Simulation summary

formula, space group, theory, shear modulus μ [GPa], Young's modulus E [GPa]
Mg4Mo2O9, "P-3c1, no. 165", r²SCAN+rVV10, 81, 209
InGa3Sb4, P-43m, r²SCAN+rVV10, 30, 77